Computed values

formula	space group	case	functional	remark	volume [Å³ per atom]
cubic Na₃TeF	Pm3̄m, #221	+0.5% biaxial strain in the (001) plane	HSE06	-	20.8
Sc5PtAu4	P4/mmm	-	r²SCAN	-	19.1
In2AsB2P5	I-4m2	-	PBEsol	-	17.8
monoclinic AgAuC₄N₄	P2/c, #13	-	PET-OMAD-S (machine-learned potential)	doubtful: it relaxed to a cell whose proportions differ from the given one's by over 8%	19.3